SiH3N(CH2)(CH3) + NH3 abstraction channel of the gas-phase SiH3N(CH3)2 + NH2 reaction by transition-state theory with Eckart tunneling on ωB97M-V//ωB97X-D3(BJ) → log10 of the reaction probability per collision (100 °C, high-pressure limit) -5.9, log10 of the reaction probability per collision (200 °C, high-pressure limit) -5.5, log10 of the reaction probability per collision (300 °C, high-pressure limit) -5.3, log10 of the reaction probability per collision (400 °C, high-pressure limit) -5.0
non-crystalline In–Ga–Zn oxide with [In]:[Ga]:[Zn] = 1:4:1, mean spectrum of 64 random O atoms, defect-free model, absolute energies fixed by the experimental peak of ZnO, 1 eV broadening applied by r²SCAN with half a core hole (remark: such values missed their lab check; a learned potential made the glass) → onset of the O K-edge absorption (where the cross-section reaches 0.25 Mb) 532.44 eV, centroid of the O K-edge absorption (over 528 to 548 eV) 539.13 eV, peak energy of the O K-edge absorption (1st of 2 peaks) 535.4 eV, peak energy of the O K-edge absorption (2nd of 2 peaks) 538.0 eV